Calculated properties

cubic nickel (Fm3̄m), F interstitial defect (Fᵢ), ferromagnetic phase, F at its ground-state site, 4 Ni in its first shell, F₂ gas as the fluorine source by r2SCAN on rescaled RPBE geometries (remark: not checked against measurements; this functional tends to overestimate metals' moments) => E_sol (no ZPE) 1.10 eV, solution energy including RPBE zero-point energy 1.15 eV
a-SiC:H with 42 at.% H (modeled as Si₄₀C₄₄H₆₀), one N2 molecule, at the minimum-energy site of one simulation cell, centre 2.9 Å from the closest atom of the guest-free glass, closest contact N···H = 2.61 Å by r2SCAN on r2SCAN+rVV10 geometries (remark: not checked against measurements; the glass is a bond-switching model) => ΔE_sol (free gas → dissolved state, negative if exothermic) -0.08 eV
extra Na atom in organosilicate glass (SiCOH) with one methyl group to each Si, +1 charge state, Fermi level at the middle of the gap, averaged over supercells using the most stable site in each by HSE06 on r2SCAN geometries (remark: not checked against measurements; the glass is a bond-switching model) => solution energy relative to an isolated Na atom -2.25 eV
organosilicate glass (SiCOH) with two methyl groups to three Si (modelled as Si27C18O45H54), one Xe atom, at one cell's lowest site, centred 2.93 Å from the nearest atom of the undisturbed glass, closest contact Xe to H 3.29 Å by r2SCAN+rVV10 (remark: not checked against measurements; the glass is a bond-switching model) => ΔE_sol (free gas → dissolved state, negative if exothermic) -0.22 eV, zero-point correction to the dissolution energy 0.01 eV
orthorhombic nickel monosilicide (Pnma), Ni-site Cu (CuNi) by optB86b-vdW on r2SCAN geometries (remark: not checked against measurements) => solution energy of Cu relative to bulk Cu and bulk Ni 1.34 eV
cubic titanium nitride (Fm3̄m), Ti-site Zn (ZnTi) by PBEsol on r2SCAN geometries (remark: not checked against measurements) => solution energy of Zn relative to bulk Zn and bulk Ti 4.24 eV
iridium interstitial in amorphous Ti₃₅Al₁₅N₅₀, relaxed from the largest voids, site-averaged by DFT (r2SCAN) (remark: not checked against measurements; a learned potential made the glass) => E_sol (ref. bulk Ir) 0.88 eV
tetragonal dimolybdenum nitride (I4₁/amd), Mo-site W (WMo), rich limits from the elemental reference phases or the onset of spontaneous vacancy formation, neglecting secondary compound phases by PBEsol on r2SCAN geometries (remark: not checked against measurements; the host's order may not be its lowest; the perfect host can distort, which makes this less sure; may not be converged with the cell's size) => solution energy of W under Mo-rich conditions, relative to bulk W -0.37 eV, solution energy of W under N-rich conditions, relative to bulk W -0.67 eV
cubic ruthenium aluminide (Pm3̄m), Al-site Ti (TiAl) by optB86b-vdW on r2SCAN geometries (remark: not checked against measurements) => solution energy of Ti relative to bulk Ti and bulk Al -0.62 eV
tetragonal titanium aluminide (P4/mmm), V_Ti–B complex, B coordination: 4 Ti + 8 Al, incl. E_f(V_Ti) vs. elemental Ti, B source: B₂H₆, H₂ released by DFT (r2SCAN) (remark: not checked against measurements; run without spin, though r2SCAN would give the crystal moments; it has a very soft mode at the vacancy, so its vibrations are rough) => E_sol (with ZPE) 1.64 eV
cubic zirconium nitride (Fm3̄m), Zr-site Si (SiZr) by DFT (r2SCAN) (remark: not checked against measurements) => solution energy of Si relative to bulk Si and bulk Zr 5.16 eV
hexagonal vanadium aluminum carbide (P6₃/mmc), Al-site Ru (Ru_Al) by PBEsol on r2SCAN geometries (remark: not checked against measurements) => solution energy of Ru relative to bulk Ru and bulk Al 0.69 eV
hexagonal tantalum nitride (P6̄m2), V_N–F complex, F coordination: 6 Ta + 8 N, vacancy E_f included, F ref.: HF with H₂ evolved, N ref.: pure element by DFT (r2SCAN) (remark: not checked against measurements) => E_sol (no ZPE) 5.53 eV, E_sol (with ZPE) 5.47 eV
non-crystalline Al₃O₃N, one H2O molecule, at the minimum-energy site of one simulation cell, centre 2 Å from the closest atom of the guest-free glass, closest contact H···O = 1.42 Å by r2SCAN+rVV10 (remark: not checked against measurements; a learned potential made the glass; bonds of the glass change; for the intact gas, which may also react with the glass) => ΔE_sol (free gas → dissolved state, negative if exothermic) -0.47 eV, zero-point correction to the dissolution energy 0.13 eV
cubic tungsten mononitride (Pm3̄m), V_N–H complex, N vacancy creation plus H insertion beside 4 W, chemical potentials set by H₂ gas and pure nitrogen by PBEsol on rescaled r2SCAN geometries (remark: not checked against measurements) => E_sol (no ZPE) 2.13 eV, dissolution energy with r2SCAN zero-point correction 2.17 eV
cubic nickel monoaluminide (Pm3̄m), Ni-site Na (NaNi), rich limits from the elemental reference phases or the onset of spontaneous vacancy formation, neglecting secondary compound phases by optB86b-vdW on r2SCAN geometries (remark: not checked against measurements) => solution energy of Na under Ni-rich conditions, relative to bulk Na 3.23 eV, solution energy of Na under Al-rich conditions, relative to bulk Na 2.17 eV